HSE06-D3(BJ)//r²SCAN+rVV10 with a ωB97M-V cluster correction gives the etch step (*Ge)2(*GeBr)GeBr + NH3(g) → (*Ge)2(*GeBr)Ge(NH2) + HBr(g) (NH3 replacing Br) on Ge(100)-(2×1):Br with one Br per dimer atom (periodic slab with a lateral area of 1.28 nm²) (remark: not checked against measurements) an E_ads of the reactant (negative if bound) of -0.19 eV, a net energy change from isolated reactants to isolated products of 0.81 eV, a ΔE (separated reactants → adsorbed products) of 0.57 eV and a desorption energy E_des of the volatile product of 0.24 eV.

RPBE//r²SCAN+rVV10 gives the etch step (*N)2(*NH)Si(NH2) + HCl(g) → (*N)2(*NH)SiCl + NH3(g) (HCl replacing NH2) on a-Si3N4 (NH2 areal density = 4.3 nm⁻², NH areal density = 4.3 nm⁻²) (at the Si atom initially coordinated to four N atoms at 1.71, 1.71, 1.81 and 1.85 Å, breaking the 1.71 Å bond, 1.16 nm² supercell) (remark: not checked against measurements; a proton is already shared or passed in the adsorbed state; one patch of a glass that a learned potential made; one site of one small amorphous model; the surface is metastable, as it has a lower form) an E_ads of the reactant (negative if bound) of -0.65 eV.

RPBE//r²SCAN+rVV10 predicts that the ligand transfer F* + B(CH3)3 → CH3* + BF(CH3)2, which hands CH3 to a top Si atom (originally bonded to 3 O and 1 F) on a-SiO2 with 4.1 F/nm² (lateral cell area of 1.45 nm²) (remark: not checked against measurements; one patch of a glass that a learned potential made; the surface is metastable, as it has a lower form) has a reactant adsorption energy before reaction (negative means binding) of 0.45 eV, an energy of reaction between the separated reactants and the separated products of -0.23 eV, a ΔE_rxn (separated reactants → adsorbed products, before desorption) of 0.44 eV and a desorption energy of the volatile product of -0.66 eV.

HSE06-D3(BJ)//r²SCAN+rVV10 predicts that the reaction O-H* + SnMe(NMe2)3 → O-SnMe(NMe2)2* + HNMe2 (first ligand exchange) on hydroxylated bixbyite In2O3(111) with 3.4 bridging OH/nm² (1.78 nm² slab cell) (remark: not checked against measurements) has a reactant adsorption energy (negative if bound) of -1.65 eV, an E(separated products) − E(separated reactants) of -1.14 eV, a reaction energy from separated reactants to separated products, best site found of -1.85 eV, a ΔE_rxn from the separated reactants to the adsorbed products, prior to desorption of -1.96 eV and a desorption energy of the gas-phase product of 0.83 eV.

HSE06-D3(BJ)//r²SCAN+rVV10 predicts that the reaction GeH3(g) + H* → GeH4(g) (abstraction by a radical) at a surface Si atom on Si(111)-H surface (1.15 nm² slab cell) (remark: not checked against measurements) has a reactant adsorption energy (negative if bound) of -0.32 eV, an E(separated products) − E(separated reactants) of -0.29 eV, a ΔE_rxn from the separated reactants to the adsorbed products, prior to desorption of -0.54 eV and a desorption energy of the gas-phase product of 0.25 eV.

RPBE//r²SCAN+rVV10 gives the reaction O-H* + Zr(OMe)4 → O-Zr(OMe)3* + MeOH (first ligand exchange) on hydroxylated monoclinic ZrO2(-111), with 4.5 bridging OH per nm² (1.33 nm² cell) (remark: not checked against measurements; includes a rearrangement of the surface) an E_ads before reaction (negative = bound) of -1.26 eV.

rev-vdW-DF2//r²SCAN+rVV10 gives the reaction GaCl3(g) → GaCl2* + Cl* (dissociative adsorption; GaCl2 goes to the In adatom and Cl to the N rest atom) at an adatom and the nearest rest atom (bare In and bare N) on clean InN(000-1)-(2×2) with In adatoms (1.30 nm² slab cell) (remark: not checked against measurements) a reactant adsorption energy (negative if bound) of -3.71 eV and a reaction energy relative to the separated reactants of -0.94 eV.

r²SCAN+rVV10 gives the ligand transfer F* + Al(CH3)3 → CH3* + AlF(CH3)2, which hands CH3 to a top Al atom (originally bonded to 3 O and 3 F; already with 2 CH3 in place of as many F) on α-Al2O3(0001) slab with a fluorinated surface holding 15.3 F per nm² (lateral cell area of 1.37 nm²) (remark: not checked against measurements) a reactant adsorption energy before reaction (negative means binding) of -0.48 eV.

RPBE//r²SCAN+rVV10 predicts that the etch step (*Ge)(*Si)(*SiCl)GeCl + Cl(g) → (*Ge)(*SiCl)GeCl2 + *Si• (Cl• breaking the Ge-Si back bond, from the Ge side) on Si0.5Ge0.5(100)-(2×1), with one Cl on each dimer atom (at a site where one Ge atom starts bonded to Cl at 2.16, Si at 2.41, Si at 2.47, Ge at 2.44 Å, 1.22 nm² cell) (remark: not checked against measurements; one random arrangement of the alloy; without the halogen atom's spin-orbit coupling) has a reactant adsorption energy before reaction (negative means binding) of -0.12 eV.

rev-vdW-DF2//r²SCAN+rVV10 gives the reaction TaCl5 → TaCl4* + Cl* (dissociative adsorption) on pristine Co(0001) surface (0.84 nm² slab cell) (remark: not checked against measurements) a reactant adsorption energy (negative if bound) of -2.66 eV, a reaction energy relative to the separated reactants of -2.94 eV and a best-site reaction energy, separated reactants to product (best of the sites found) of -3.16 eV.

RPBE//r²SCAN+rVV10 predicts that the reaction Ga(CH3)3(g) → Ga(CH3)2* + CH3* (dissociative adsorption; Ga(CH3)2 goes to the N atom and CH3 to the Ga atom) at two bonded surface atoms (bare Ga and bare N) on clean Al0.5Ga0.5N (10-10) facet (1.27 nm² slab cell) (remark: not checked against measurements; one random arrangement of the alloy) has a reactant adsorption energy (negative if bound) of -0.47 eV and a reaction energy relative to the separated reactants of -1.29 eV.

RPBE//r²SCAN+rVV10 predicts that the reaction SbH3(g) → SbH2* + H* (dissociative adsorption; SbH2 goes to the In atom and H to the P atom) at two bonded surface atoms (bare In and bare P) on clean (110) InP (periodic cell with a 1.47 nm² cross section) (remark: not checked against measurements) has an E_ads before reaction (negative = bound) of -0.07 eV and a reaction energy relative to the separated reactants of -0.61 eV.

r²SCAN+rVV10 gives the ligand transfer F* + AlCl2(CH3) → Cl* + AlFCl(CH3), which hands Cl to a top Hf atom (originally bonded to 5 F and 3 O) on HfO2(-111) (monoclinic, fluorinated surface, 18.3 F/nm²) (lateral cell area of 1.31 nm²) (remark: not checked against measurements; the starting site has a lower form; the surface is metastable, as it has a lower form) a reactant adsorption energy before reaction (negative means binding) of -1.42 eV and an energy of the separated products relative to the separated reactants, in the most stable surface configuration found of 0.19 eV.

r²SCAN+rVV10 predicts that the reaction N2H4 → NH2* + NH2* (dissociative adsorption) on pristine Pd(111) surface (1.05 nm² slab cell) (remark: not checked against measurements; r2SCAN+rVV10's magnetism here may be an artefact) has a reactant adsorption energy (negative if bound) of -1.31 eV and a reaction energy relative to the separated reactants of -2.12 eV.

r²SCAN+rVV10 gives the etch step CH3F(g) → CH3 (on 3 Ti) + F (on 3 Ti) (CH3F breaking its C-F bond) on TiN(111), Ti-terminated, no adsorbates (lateral cell area of 0.93 nm²) (remark: not checked against measurements; its electronic state is in doubt; r2SCAN+rVV10's magnetism here may be an artefact) a reactant adsorption energy before reaction (negative means binding) of -0.52 eV and a reaction energy from the separated reactants to the product of -4.73 eV.

HSE06-D3(BJ)//r²SCAN+rVV10 gives the ligand transfer F* + AlCl(CH3)2 → CH3* + AlFCl(CH3), which hands CH3 to a top Mg atom (originally bonded to 5 F; already with 1 CH3 in place of as many F) on (110)-oriented MgF2 surface (lateral cell area of 1.58 nm²) (remark: not checked against measurements) a reactant adsorption energy before reaction (negative means binding) of -2.02 eV.

rev-vdW-DF2//r²SCAN+rVV10 predicts that the reaction CBr4(g) → CBr3* + Br* (dissociative adsorption; CBr3 goes to the In atom and Br to the As atom) at two bonded surface atoms (bare In and bare As) on clean InAs (110) facet (1.57 nm² slab cell) (remark: not checked against measurements) has a reactant adsorption energy (negative if bound) of -0.61 eV and a best-site reaction energy, separated reactants to product (best of the sites found) of -2.13 eV.

RPBE//r²SCAN+rVV10 gives the reaction O-H* + HfCp(NMe2)3 → O-Hf(C5H5)(NMe2)2* + HNMe2 (first ligand exchange) on hydroxylated hexagonal La2O3(0001), with 10.0 OH per nm² (periodic cell with a 1.20 nm² cross section) (remark: not checked against measurements; includes a rearrangement of the surface) an E_ads before reaction (negative = bound) of 1.37 eV.

HSE06-D3(BJ)//r²SCAN+rVV10 gives the reaction N2H4(g) + H* → N2H3* + H2(g) (exchange with a surface group; the molecule's H atom bonds to the surface group's H atom, and the rest of the molecule stays on the surface) at a surface Ga atom on H-covered GaN(0001) surface (three-quarters of the surface atoms H-terminated, A = 1.05 nm² per cell) (remark: not checked against measurements) a reactant adsorption energy (negative if bound) of -1.92 eV, an E(separated products) − E(separated reactants) of -1.24 eV, a ΔE_rxn from the separated reactants to the adsorbed products, prior to desorption of -1.47 eV and a desorption energy of the gas-phase product of 0.23 eV.

rev-vdW-DF2//r²SCAN+rVV10 gives the ligand transfer F* + BBr3 → Br* + BFBr2, which hands Br to a top Zn atom (originally bonded to 5 F) on (110)-oriented ZnF2 surface (lateral cell area of 1.65 nm²) (remark: not checked against measurements) a reactant adsorption energy before reaction (negative means binding) of -1.29 eV, a ΔE_rxn (separated reactants → adsorbed products, before desorption) of -1.08 eV and an energy of the separated products relative to the separated reactants, in the most stable surface configuration found of -1.08 eV.